{"formula": "BaLaO5Ti2", "sg": "No. 123", "xc": "DFT (r2SCAN)", "theoretical band gap [eV]": 0.00}
{"formula": "ordered In4.5Ga0.5Pb", "sg": "No. 123", "case": "+0.5% biaxial strain parallel to (010)", "xc": "DFT (r2SCAN)", "remark": "doubtful: the k-mesh, or the interpolation on it, may be too coarse", "shortest Ga nearest-neighbour distance [Å]": 3.168, "longest center-to-vertex distance in the Ga coordination polyhedron [Å]": 3.593, "lattice strain perpendicular to the (010) planes [%]": -0.504}